First-principles data

formula, space group, case, functional, remark, result
Al2SiS, I-42d, "neutral Al vacancy, Al-rich", r2SCAN, -, unrelaxed formation energy 3.30 eV
Sr2YRhO6, "P2_1/c, no. 14", "(10-1) slab, O termination above O and O", r2SCAN, -, tensile surface stress averaged over directions -0.6 N/m
Ca2Al2Hf2O9, Pbcn, "O vacancy, site 8d at 0.01 0.23 0.93, in the growth that favours it most", r2SCAN with HSE06 band edges, further charges may be stable, formation energy with Fermi level at valence band top (charge +2) -6.48 eV; formation energy with Fermi level at valence band top (charge +1) -2.49 eV; formation energy with Fermi level at valence band top (charge 0) 1.29 eV; formation energy with Fermi level at valence band top (charge -1) 7.43 eV; formation energy with Fermi level at valence band top (charge -2) 13.68 eV
TiSb2, "I4/mcm, no. 140", isolated P impurity, r2SCAN, it replaces Sb, heat of solution at saturation 1.72 eV; change of volume -9.9 Å³ per solute atom
MgZrN2, "I4_1/amd, no. 141", Zr self-interstitial, DD-RSH-CAM, further charges may be stable, transition level above valence band (+4/+3) 1.72 eV; transition level below conduction band (+4/+3) 0.03 eV; transition level above valence band (+3/+2) 1.74 eV; transition level below conduction band (+3/+2) 0.01 eV; transition level above valence band (+2/+1) 1.75 eV; transition level below conduction band (+2/+1) 0.00 eV
L12 Ni3Pt, Pm-3m, dilute Al solute, r2SCAN, it replaces Ni, heat of solution at saturation 0.28 eV; change of volume 2.2 Å³ per solute atom
cubic Y2O3, "Ia-3, no. 206", Al–F defect pair (Al_Y–F_O), HSE06, -, net spin moment (charge +2) 1 μB; net spin moment (charge +1) 0 μB; net spin moment (charge 0) 1 μB; net spin moment (charge -1) 0 μB
inverse spinel Mg2SnO4, "Imma, no. 74", "O vacancy, site multiplicity 8, Wyckoff letter h, frac. coords 0 0.02 0.24", r2SCAN with HSE06 band edges, further charges may be stable, emission width at 300 K (hole capture at charge +1) 0.70 eV
Zn2MnPd2O8, "C2/m, no. 12", "(310) slab, O termination above O", r2SCAN, -, surface energy 1.12 J/m²
Ge, Fd-3m, "Al migration by the interstitial mechanism, diamond-cubic, charge +1", HSE06, -, migration barrier (in all three dimensions) 1.19 eV
4H-SiC, -, Si on the C site complexed with substitutional vanadium on the Si site, HSE06, -, transition level above valence band (+3/+2) 0.17 eV; transition level below conduction band (+3/+2) 2.97 eV; transition level above valence band (+2/+1) 0.72 eV; transition level below conduction band (+2/+1) 2.42 eV; transition level above valence band (+1/0) 1.36 eV; transition level below conduction band (+1/0) 1.78 eV
CdZnS2, P-4m2, "Li on Cd's site, in the growth that favours it most", r2SCAN with HSE06 band edges, -, formation energy with Fermi level at valence band top (charge +1) 0.98 eV; formation energy with Fermi level at valence band top (charge 0) 1.08 eV; formation energy with Fermi level at valence band top (charge -1) 1.39 eV